First-principles data

According to LDA on r2SCAN+rVV10 geometries, a free-standing α-PbO2-type (Pbcn) TiO2(100) slab with 6 cation layers (indexed with a = 4.5 Å, b = 5.5 Å, c = 4.9 Å, coverage of 1 H2O per 27 Å² on each surface) (remark: not checked against measurements; sensitive to the arrangement of H) has a vacuum-level difference ΔE_vac between the two sides (absolute value) of 0.00 eV. According to r2SCAN ΔSCF on r2SCAN+rVV10 geometries, a C atom (in CH3; bonded to 3 H, and to O of the surface) of reacted GaMe3 (split into C2H6Ga (on O) and CH3O (with O from the slab, with no bond to the surface)) on bare Cu2O (111) substrate (at a coverage of 0.81/nm²) (remark: its lab check passed, but had no case like this; another termination may be more stable; the surface is metastable, as it has a lower form; includes a rearrangement of the slab; other products may be lower; less sure, as electrons probably drifted into a level that the hole pulls down) has a binding energy E_b of the carbon 1s level with respect to the vacuum level of the surface without adsorbates (calibrated to one measured line) of 291.11 eV. At the TASK on r2SCAN geometries level, Ge-doped InN (P63mc, 2.78% of In sites substituted, 8.9×10²⁰ cm⁻³) (neutral dopants in a periodic supercell, undoped r2SCAN lattice parameters, without SOC) (remark: the same calculation in HSE06 missed its lab check) shows an increase in the optical gap ΔE_g,opt (undoped host, rigid bands, equal electron density) of 1.693 eV, an optical effective mass for the same electron doping modeled by a rigid Fermi-level shift in the undoped host of 0.390 m0 and a rigid-band unscreened plasma energy of the pristine host at equal electron density of 1.77 eV. According to binary-encounter-Bethe (BEB) theory on G0W0 levels//ωB97X-D3(BJ), gaseous Si(OMe)2 (name: dimethoxosilicon) (remark: this method missed its lab check) has a maximum total ionisation cross section by electron impact of 12.7 Å². At the r2SCAN level, amorphous Ti35Al15N50 with one added B atom (geometry-optimized from the largest cavities, site average) (remark: this method missed its lab check; a learned potential made the glass; the glass settled further at some sites; single hops understate the barrier to diffusion) shows a min E_m (single hop) of 1.13 eV and a solution energy at the saddle point of the lowest-barrier hop, relative to bulk B of 1.81 eV. At the r2SCAN with HSE06 band edges level, interstitial Ag in α-AlF3 (R-3c) (remark: a lower state may be missing; less sure for a partly filled d or f shell; an unsure finite-size correction; the carriers may be the host's own; a charge may not be stable; the host's gap may be too narrow) shows a (+/2+) double donor level above the valence band of 1.32 eV and a (+/2+) double donor level below the conduction band of 9.19 eV. According to r2SCAN on r2SCAN+rVV10 geometries, a surface Si atom (bonded to 3 Si, and to C of the adsorbate; 1.1 Å below the adsorbate-free surface's top heavy atom) beside intact adsorbed acetic acid on clean Si(111)-(2×2) adatom–rest-atom surface (at a coverage of 0.65/nm²) (remark: the real surface's full reconstruction is left out; at best metastable, as a reacted form is lower; a bond of the surface opens) has a ground-state QTAIM charge of Si of 0.66 e and a Si Bader charge (core-hole state, incl. hole charge) of -0.87 e. At the r2SCAN level, the Al-Na pair (Al_Mg–Na_Mg) in MgO (charge 0, atom: Al with 6 O at 1.94 to 2.01 Å, part of the defect) shows an Al Bader charge q (ground state) of 2.51 e. At the PBEsol on rescaled r2SCAN geometries level, a pair of substitutional tantalum (replacing ruthenium) and interstitial oxygen atoms in hexagonal Ru (P63/mmc) (supercell size: 96 sites) (remark: not checked against measurements; only an order of magnitude, with no vibrational entropy) shows a log₁₀ K_pair at 100 °C (dilute-limit equilibrium ratio of pair concentration to the product of isolated-solute concentrations, all per host atom) of 8.2 and a log₁₀ K_pair at 400 °C (dilute-limit equilibrium ratio of pair concentration to the product of isolated-solute concentrations, all per host atom) of 4.8. At the r2SCAN on HSE06 geometries level, Pd on Si's site in beta-Si3N4 (P63/m) (charge -3, spin 1/2, about C1 symmetry, nucleus: Si with 4 N at 1.65 to 1.77 Å, 3.22 Å from the atom with the most spin) shows a local spin population from Voronoi analysis of 0.006 electrons. At the HSE06 band edges on the r2SCAN+rVV10 line-up level, a short-circuited metal-insulator-metal stack (metal: Mo(110), insulator: wurtzite Al0.67Sc0.33N(0001)) (8 cation planes thick, ordered alloy with zigzag chains of the rarer cation, bcc Mo strained to fit the film, single domain, with Ti in place of the metal of the electrode's first plane at its top interface, polarized away from the top interface) (remark: this method missed its lab check) shows an electron barrier height for polarization directed away from the interface of 0.83 eV, an electron SBH at the interface on the head side of the polarization vector of 1.81 eV, a hole Schottky barrier height with polarization pointing away from the interface of 3.46 eV and a Φ_p (P pointing toward the interface) of 2.47 eV. At the r2SCAN level, Ru solute in trigonal Ni2Al3 (P-3m1) (element-rich limits at μ_i = μ_i(pure element) or where a vacancy formation energy reaches zero, other compounds neglected) (remark: this method missed its lab check; this route is in doubt) shows an activation energy for Ni-vacancy-mediated diffusion at equilibrium under Ni-rich conditions, referenced to the most stable site of 4.61 eV, an equilibrium activation energy Q for diffusion via Al vacancies in the Ni-rich limit, measured from its lowest-energy site of 3.69 eV, an equilibrium activation energy Q for diffusion via Ni vacancies in the Al-rich limit, measured from its lowest-energy site of 3.01 eV and an activation energy for Al-vacancy-mediated diffusion at equilibrium under Al-rich conditions, referenced to the most stable site of 7.42 eV. At the rev-vdW-DF2 level, Rh(C2H4)2(acac) on Rh(100) (acac: acetylacetonate) shows a shortest Rh(adsorbate)–Rh(surface) bond length of 2.85 Å, a smallest bond length between C of the adsorbate and Rh of the surface of 2.14 Å, a smallest bond length between H of the adsorbate and Rh of the surface of 1.83 Å, a smallest bond length between O of the adsorbate and Rh of the surface of 2.04 Å, a longest Rh–C bond in the adsorbed species of 2.19 Å and a length of the longest C-C bond within the adsorbed species of 1.51 Å. At the LAK on r2SCAN geometries level, a Ga atom (bonded to 5 O at 1.85 to 2.05 Å) in amorphous 1:2:1 indium-gallium-zinc oxide (melt-quench model no. 5, without defects) (remark: such values missed their lab check; a learned potential made the glass) shows a ⁷¹Ga quadrupolar coupling constant C_Q of -21.6 MHz. At the ωB97M-V//r2SCAN+rVV10 level, the reaction Zr* + 4 F* + 4 Sn(acac)2(g) → Zr vacancy + Zr(acac)4(g) + 4 SnF(acac)(g) at a top Zr atom (originally bonded to 6 F) on amorphous ZrF4 (1.39 nm² cell) (remark: r2SCAN+rVV10 missed its lab check on which materials etch; one site of one small amorphous model) shows a ΔE_overall per atom removed of 2.12 eV. At the HSE06 level, Be on B's site next to a vacancy of N in h-BN (P63/mmc) (at the measured lattice, charge -1, spin 1/2, about C2v symmetry, nucleus: N with 3 B at 1.43 to 1.47 Å, 1.47 Å from the atom with the most spin, mean of 2 alike) shows an isotropic part of the nitrogen-14 hyperfine tensor of -3.07 MHz, an axial part b of the ¹⁴N hyperfine interaction (A∥ = a_iso + 2b) of 0.20 MHz, a ¹⁴N nuclear quadrupole coupling constant of 0.51 MHz, an asymmetry parameter η of 0.86, a local spin population from Voronoi analysis of 0.006 electrons and a s-orbital spin population in the atom's PAW sphere of -0.001 electrons. At the ωB97M-V/SMD//B3LYP-D4 level, HBr-induced splitting of MoO2(OH)-OMoO2OH (MoO3 model cluster) at its Mo–O bond under aqueous conditions (pathway with the new ligand coordinating to the metal first, 3 additional explicit waters, preformed etchant complex at 1 mol/L) (remark: this method missed its lab check; the vibrations don't confirm a saddle; includes the metal's uptake of water; the metal may hold too few waters; forms with a further bridge, which can be much lower, were left out) shows an electronic energy of the second transition state (Mo–O bond breaking) with respect to the isolated reactants of -38.9 kJ/mol. According to r2SCAN, the Ga-H pair (Ga_Ge–H_i) in Ge (lowest-energy structure taken separately for each charge) has a P_min (q = 0), lowest principal value of the elastic dipole tensor P_ij (P > 0 for expansion) of 4.0 eV, an intermediate eigenvalue of the elastic dipole tensor in charge state 0 (positive for lattice expansion) of 4.0 eV and a largest principal value of the elastic dipole tensor in charge state 0 (positive for lattice expansion) of 6.7 eV. According to HSE06 ΔSCF on r2SCAN+rVV10 geometries, an O atom (in HO2; bonded to O, and to 2 In of the surface) of the adsorbed product of the step OH* + H2O2 → OOH* + H2O on hydroxylated bixbyite In2O3(111), with 3.4 bridging OH per nm² (coverage 0.56 per nm²) (remark: not checked against measurements; the product may have lower forms; less sure, as electrons probably drifted into a level that the hole pulls down) has an O 1s core-level shift (CLS) referenced to the O with H and O as bonded neighbors in isolated gas-phase H2O2 of -4.41 eV. According to r2SCAN+rVV10 on rescaled rev-vdW-DF2 geometries, Ir substituting for one Ti atom at a depth of 1.3 Å in Al-terminated γ-TiAl(110) (indexed on the four-atom unit cell) (remark: the same calculation in rev-vdW-DF2 missed its lab check on pure metals; the slab may have a lower magnetic state) has a formation energy of substitutional Ir on the Ti site (referenced to the elemental solids) of -1.09 eV and a ΔE_seg (this site minus the equivalent site at 4.2 Å depth) of -0.56 eV. At the HSE06 level, an O vacancy with added N near the interface of nitrided SiO2 on the polar faces of 4H-SiC (interface 1, 4H-SiC(0001) (Si face) against nitrided a-SiO2, site 0.9 Å into the SiO2) (remark: one site in one model; this method missed its lab check) shows a position of the 0/-1 charge transition level relative to the valence-band maximum of 4H-SiC of 1.35 eV. According to r2SCAN, an H atom (neighbours Ga at 1.54 Å (which has 3 O), Ga at 2.02 Å (3 O); nearest O at 2.39 and 2.56 Å) at an O vacancy holding one H (charge -1; as H on metal; the missing O was bonded to 1 In and 2 Ga; nearest metals Ga at 1.6 Å, Ga at 2.0 Å, In at 2.2 Å, Ga at 3.3 Å and Ga at 3.3 Å) in a-InGaO (In:Ga = 1:5) (remark: such values missed their lab check, which had only other elements; a learned potential made the glass; metals trap two of the electrons, and in HSE06 such forms are almost never as stable as charge +1) has a ²H quadrupole coupling C_Q (eQV_zz/h) of 0.097 MHz and an electric field gradient asymmetry parameter of 0.04. According to RPBE on r2SCAN+rVV10 geometries, a short-circuited thin-film capacitor of (001)-oriented P4mm PbZr0.5Ti0.5O3 contacted by the SrO planes of two SrVO3(001) electrodes (17 cation layers thick, (Zr,Ti)O2-terminated, ordered alloy, cubic perovskite SrVO3 electrodes strained to the film, abrupt single-domain model) (remark: the same calculation in HSE06 missed its lab check; sensitive to spin; carriers spilled into the film in r2SCAN+rVV10, so barriers and fields reflect a pinned band edge, not the interface) has an electron barrier height for polarization directed away from the interface of 1.41 eV, an electron SBH at the interface on the head side of the polarization vector of -0.32 eV, a hole Schottky barrier height with polarization pointing away from the interface of 1.12 eV and a Φ_p (P pointing toward the interface) of 2.85 eV. At the r2SCAN level, interstitial F in tetragonal RuO2 (P42/mnm) (most stable site, F next to 3 Ru and 4 O, host O displaced off the lattice sites, F taken from HF with release of H2) (remark: not checked against measurements; run without spin, though r2SCAN would give the crystal moments) shows an energy of solution ΔE_sol (ZPE not included) of 4.58 eV and a solution energy E_sol including zero-point energy of 4.53 eV.